DFT results

With r2SCAN meta-GGA, we obtain for an In atom (neighbours O at 2.07, 2.11, 2.13, 2.15 and 2.23 Å; nearest metal Ga at 3.20 Å; 2.54 Å from the defect) at an O vacancy (charge +1; the missing O was bonded to 3 In and 1 Ga; nearest metals Ga at 1.8 Å, In at 2.3 Å, In at 2.5 Å, In at 2.7 Å and Ga at 3.3 Å) in low-density a-InGaZnO<sub>4</sub> (ρ = 5.53 g/cm³) (remark: a learned potential made the glass; this form is never the stable one in HSE06) a s contribution to the local spin moment in the PAW sphere of 0.002 electrons, a p spin population ρ<sub>p</sub> inside the atom's PAW sphere of 0.001 electrons and a local d spin magnetization in the PAW sphere of 0.001 electrons. With HSE06 on r2SCAN geometries, we obtain for an O atom (neighbours Ga at 1.83 Å (which has 3 O), Ga at 1.89 Å (3 O), Ga at 2.01 Å (6 O); 2.16 Å from the defect) at an O vacancy holding one H (charge 0; as H on metal; the missing O was bonded to 3 Ga; nearest metals Ga at 1.4 Å, Ga at 1.8 Å, Ga at 2.6 Å, Ga at 3.4 Å and Ga at 3.5 Å) in non-crystalline Ga<sub>2</sub>O<sub>3</sub> (remark: a learned potential made the glass; this form is never the stable one in HSE06) a s contribution to the local spin moment in the PAW sphere of 0.005 electrons and a p spin population ρ<sub>p</sub> inside the atom's PAW sphere of 0.065 electrons. With HSE06 on r2SCAN geometries, we obtain for an O atom (neighbours Zn at 1.90 Å (which has 3 O), Ga at 1.92 Å (4 O), Zn at 2.02 Å (4 O); 2.32 Å from the defect) at an O vacancy (charge +1; the missing O was bonded to 1 Ga and 3 Zn; nearest metals Ga at 1.6 Å, Zn at 2.0 Å, Zn at 2.0 Å, Zn at 2.6 Å and Zn at 3.5 Å) in amorphous oxide with a metal composition of In:Ga:Zn = 1:3:6 (remark: a learned potential made the glass; this form is never the stable one in HSE06) a s contribution to the local spin moment in the PAW sphere of 0.006 electrons and a p spin population ρ<sub>p</sub> inside the atom's PAW sphere of 0.051 electrons. With HSE06 on r2SCAN geometries, we obtain for an H atom (neighbours Ga at 1.64 Å (which has 4 O), Zn at 2.02 Å (3 O); nearest O at 2.68 and 2.77 Å) at an O vacancy holding one H (charge 0; as H on metal; the missing O was bonded to 2 Ga and 1 Zn; nearest metals Ga at 1.7 Å, Zn at 2.0 Å, Ga at 2.8 Å, Ga at 3.3 Å and Ga at 3.3 Å) in amorphous In-Ga-Zn oxide (In:Ga:Zn = 1:3:2) (remark: a learned potential made the glass; it may ionize in a larger cell; this form is never the stable one in HSE06) a s contribution to the local spin moment in the PAW sphere of 0.001 electrons. With r2SCAN meta-GGA, we obtain for an O atom (neighbours Ga at 1.92 Å (which has 4 O), Zn at 2.00 Å (4 O), In at 2.14 Å (4 O), Zn at 2.24 Å (5 O); 2.98 Å from the defect) at an O vacancy (charge +1; the missing O was bonded to 3 In and 1 Zn; nearest metals In at 1.9 Å, Zn at 2.2 Å, In at 2.3 Å, In at 2.4 Å and Ga at 3.3 Å) in amorphous oxide with a metal composition of In:Ga:Zn = 2:1:1 (remark: a learned potential made the glass; this form is never the stable one in HSE06) a s contribution to the local spin moment in the PAW sphere of 0.006 electrons and a p spin population ρ<sub>p</sub> inside the atom's PAW sphere of 0.077 electrons. Calculations on a Zn atom (neighbours O at 1.96, 1.99, 2.04 and 2.11 Å; nearest metal Ga at 2.96 Å; 4.58 Å from the defect) at an O vacancy (charge +1; the missing O was bonded to 1 In and 2 Ga; nearest metals Ga at 1.8 Å, Ga at 2.3 Å, In at 3.3 Å, In at 3.3 Å and Ga at 3.5 Å) in amorphous oxide with a metal composition of In:Ga:Zn = 1:2:1 with HSE06 on r2SCAN geometries (remark: a learned potential made the glass; this form is never the stable one in HSE06) yield a s contribution to the local spin moment in the PAW sphere of 0.002 electrons, a p spin population ρ<sub>p</sub> inside the atom's PAW sphere of 0.001 electrons and a local d spin magnetization in the PAW sphere of 0.001 electrons. With r2SCAN meta-GGA, we obtain for a Ga atom (neighbours O at 1.90, 1.92, 1.94 and 2.07 Å; nearest metal Ga at 2.84 Å; 1.86 Å from the defect) with the most spin in its sphere at an O vacancy (charge +1; the missing O was bonded to 3 In and 1 Ga; nearest metals Ga at 1.9 Å, In at 2.3 Å, In at 2.6 Å, In at 2.6 Å and Ga at 3.2 Å) in amorphous In-Ga-Zn oxide (In:Ga:Zn = 1:4:1) (remark: a learned potential made the glass; this form is never the stable one in HSE06) a s contribution to the local spin moment in the PAW sphere of 0.071 electrons, a p spin population ρ<sub>p</sub> inside the atom's PAW sphere of 0.059 electrons and a local d spin magnetization in the PAW sphere of 0.008 electrons. Calculations on a Zn atom (neighbours O at 1.92, 1.95, 2.04 and 2.10 Å; nearest metal Zn at 2.86 Å; 4.84 Å from the defect) at an O vacancy (charge +1; the missing O was bonded to 1 Ga and 2 Zn; nearest metals Zn at 1.6 Å, Ga at 1.8 Å, Zn at 2.4 Å, Ga at 3.2 Å and Zn at 3.4 Å) in gallium zinc oxide (amorphous, 1 Ga per 2 Zn) with LAK on r2SCAN geometries (remark: a learned potential made the glass; this form is never the stable one in HSE06) yield a s contribution to the local spin moment in the PAW sphere of 0.001 electrons, a p spin population ρ<sub>p</sub> inside the atom's PAW sphere of 0.003 electrons and a local d spin magnetization in the PAW sphere of 0.003 electrons. Calculations on an In atom (neighbours O at 2.09, 2.14, 2.18, 2.26 and 2.31 Å; nearest metal Ga at 3.18 Å; 2.24 Å from the defect) at an O vacancy (charge +1; the missing O was bonded to 2 In and 1 Ga; nearest metals Ga at 1.8 Å, In at 2.2 Å, In at 2.6 Å, In at 3.2 Å and In at 3.4 Å) in indium gallium oxide (amorphous, 2 In per 1 Ga) with HSE06 on r2SCAN geometries (remark: a learned potential made the glass; it may ionize in a larger cell; this form is never the stable one in HSE06) yield a s contribution to the local spin moment in the PAW sphere of 0.032 electrons, a p spin population ρ<sub>p</sub> inside the atom's PAW sphere of 0.021 electrons and a local d spin magnetization in the PAW sphere of 0.009 electrons. Calculations on an In atom (neighbours O at 2.07, 2.08, 2.11 and 2.12 Å; nearest metal Zn at 2.91 Å; 4.34 Å from the defect) at an O vacancy holding one H (charge 0; as H on metal; the missing O was bonded to 1 In, 1 Ga and 2 Zn; nearest metals In at 2.0 Å, In at 2.0 Å, Zn at 2.1 Å, Ga at 2.6 Å and Zn at 3.3 Å) in amorphous In-Ga-Zn oxide (In:Ga:Zn = 1:1:2) with LAK on r2SCAN geometries (remark: a learned potential made the glass; it may ionize in a larger cell; this form is never the stable one in HSE06) yield a s contribution to the local spin moment in the PAW sphere of 0.004 electrons, a p spin population ρ<sub>p</sub> inside the atom's PAW sphere of 0.000 electrons and a local d spin magnetization in the PAW sphere of 0.000 electrons. With r2SCAN meta-GGA, we obtain for a Ga atom (neighbours O at 1.84, 1.90 and 1.92 Å; H at 1.57 Å; nearest metal Zn at 2.81 Å; 1.57 Å from the defect) at an O vacancy holding one H (charge 0; as H on metal; the missing O was bonded to 1 Ga and 2 Zn; nearest metals Ga at 1.6 Å, Zn at 2.1 Å, Zn at 2.9 Å, Zn at 3.1 Å and Zn at 3.5 Å) in amorphous Ga-Zn oxide (Ga:Zn = 1:5) (remark: a learned potential made the glass; this form is never the stable one in HSE06) a s contribution to the local spin moment in the PAW sphere of 0.001 electrons, a p spin population ρ<sub>p</sub> inside the atom's PAW sphere of 0.005 electrons and a local d spin magnetization in the PAW sphere of 0.000 electrons.